Ag3(HSeO4)(SeO4) (space group P1, #1)
functional: DFT-r2SCAN
heat of formation: -0.57 eV per atom

Ba2In2SnN4 (space group C2/m)
functional: DFT-r2SCAN
heat of formation: -0.42 eV per atom

SrMnWO6 (space group P2/c, #13)
functional: r²SCAN+U
heat of formation: -2.43 eV per atom

ScZn2Ga (space group Cm, #8)
functional: DFT-r2SCAN
heat of formation: -0.39 eV per atom

SrLa2GeO6 (space group C2/m, #12), non-spin-polarized
functional: r²SCAN+U
heat of formation: -3.00 eV per atom

Sr2Co2N3 (space group Pmmm, #47)
functional: DFT-r2SCAN
heat of formation: -0.43 eV per atom

Ga2TiO4Se (space group Pnc2, #30)
functional: r²SCAN+U+rVV10
heat of formation: -2.15 eV per atom

LiBe2BO4 (space group I-42m)
functional: DFT-r2SCAN
heat of formation: -2.73 eV per atom

LiInSe2 (lithium indium diselenide) (space group R-3m, #166)
functional: DFT-r2SCAN
heat of formation: -0.99 eV per atom

TiMn2Rh (space group P4mm, #99)
functional: DFT-r2SCAN
heat of formation: -0.44 eV per atom

CsSc(AsO4)F (space group Pna21, #33)
functional: HSEsol
heat of formation: -2.62 eV per atom

Sr2CrMn2As2O2 (space group I4/mmm, #139)
functional: DFT-r2SCAN
heat of formation: -1.68 eV per atom

Ba2LaSc2AlO8 (space group Pmc21, #26)
functional: DFT-r2SCAN
heat of formation: -3.51 eV per atom

SrAl2ZrO6 (space group C2/c, #15)
functional: DFT-r2SCAN
heat of formation: -3.46 eV per atom

Nb2VMn3 (space group P63/mmc)
functional: DFT-r2SCAN
heat of formation: -0.09 eV per atom

Y7B3 (space group P63mc)
functional: DFT-r2SCAN
heat of formation: -0.11 eV per atom

Mn2ScWO6 (space group P1, #1)
functional: r²SCAN+U
heat of formation: -2.53 eV per atom

Mn4WN5 (space group I-4, #82)
functional: DFT-r2SCAN
heat of formation: -0.57 eV per atom

FeScAlCrTe6 (space group P-1)
functional: r²SCAN+rVV10
heat of formation: -0.60 eV per atom

Sc4Se5 (space group C2/m, #12)
functional: r²SCAN+rVV10
heat of formation: -1.97 eV per atom

Sc2MnCo3 (space group P63/mmc, #194)
functional: rev-vdW-DF2
heat of formation: -0.35 eV per atom

CuIn2WO4 (space group P-1)
functional: DFT-r2SCAN
heat of formation: -1.50 eV per atom

Ca2GaSnN3 (space group Cmc21)
functional: DFT-r2SCAN
heat of formation: -0.69 eV per atom

Ta2NbO8 (space group P-1, #2)
functional: DFT-r2SCAN
heat of formation: -2.85 eV per atom